Calculated properties

## amorphous Ga-Zn mixed oxide with a molar Ga-to-Zn ratio of 5:1, O atom (bonded to 3 Ga at 1.86 to 1.92 Å), quenched, defect-free, sample ID 7
HSE06 on r2SCAN geometries results
remark: such values missed their lab check; a learned potential made the glass
quadrupole coupling C_Q of ¹⁷O: 5.29 MHz

## clean rutile GeO2(110) surface after O → 2 Cl exchange at 0.9 O sites per nm², A = 1.07 nm² per surface cell
HSE06//r2SCAN+rVV10 results
remark: sensitive to the slab's thickness
shift of the vacuum level from the unmodified surface (against the potential deep in the slab): 0.01 eV